Co3Ir2Si5 (C2/m), uniaxial strain ε = +1.6% along [100]
functional: PBEsol+DMFT
maximum dynamically screened moment of a d shell in the paramagnetic state: 0.220 μB
largest instantaneous d-shell magnetic moment: 1.363 μB
quasiparticle mass enhancement 1/Z: 1.230

YRu2BP (Cmcm)
functional: PBEsol+DMFT
maximum dynamically screened moment of a d shell in the paramagnetic state: 0.061 μB
largest instantaneous d-shell magnetic moment: 1.485 μB
quasiparticle mass enhancement 1/Z: 1.103

SrVSb2 (R-3m), using the SrZrSb2 cell parameters
functional: PBEsol+DMFT
maximum dynamically screened moment of a d shell in the paramagnetic state: 2.037 μB
largest instantaneous d-shell magnetic moment: 2.553 μB

RhCo3Ni2Ga6 (I4/mmm), +1.5% (110) biaxial strain
functional: PBEsol+DMFT
maximum dynamically screened moment of a d shell in the paramagnetic state: 0.373 μB
largest instantaneous d-shell magnetic moment: 1.418 μB
quasiparticle mass enhancement 1/Z: 1.517